[r2SCAN+rVV10 with HSE06 band edges] film of cubic Ag3PO4(110) on cubic CoAl2O4(110): valence-band offset (Ag3PO4 minus CoAl2O4) = -0.0396 eV, conduction-band offset (Ag3PO4 minus CoAl2O4) = -3.36 eV
[r2SCAN+rVV10 with HSE06 band edges] film of monoclinic HfSe3(001) on cubic GaN(110): valence-band offset (HfSe3 minus GaN) = 0.198 eV, conduction-band offset (HfSe3 minus GaN) = -1.98 eV
[r2SCAN+rVV10 with HSE06 band edges] film of trigonal ZrSe2(0001) on hexagonal Si3N4(0001): valence-band offset (ZrSe2 minus Si3N4) = 0.0802 eV, conduction-band offset (ZrSe2 minus Si3N4) = -4.86 eV
[r2SCAN+rVV10 with HSE06 band edges] film of cubic PbTe(110) on monoclinic V2O5(001): valence-band offset (PbTe minus V2O5) = 2.46 eV, conduction-band offset (PbTe minus V2O5) = 0.00831 eV
[r2SCAN+rVV10 with HSE06 band edges] film of tetragonal PrOCl(001) on cubic CaSe(100) (remark: 4f levels left out): valence-band offset (PrOCl minus CaSe) = -2.15 eV, conduction-band offset (PrOCl minus CaSe) = 0.894 eV
[r2SCAN+rVV10 with HSE06 band edges] film of orthorhombic CaSc2O4(100) on hexagonal MoTe2(0001): valence-band offset (CaSc2O4 minus MoTe2) = -0.365 eV, conduction-band offset (CaSc2O4 minus MoTe2) = 3.62 eV
[r2SCAN+rVV10 with HSE06 band edges] Fm-3m CaS(100) on Pm-3m BaSnO3(100): valence-band offset (CaS minus BaSnO3) = 1.60 eV, conduction-band offset (CaS minus BaSnO3) = 2.41 eV
[r2SCAN+rVV10 with HSE06 band edges] film of tetragonal AgLaOS(102) on tetragonal LaSF(001): valence-band offset (AgLaOS minus LaSF) = 0.878 eV, conduction-band offset (AgLaOS minus LaSF) = 0.918 eV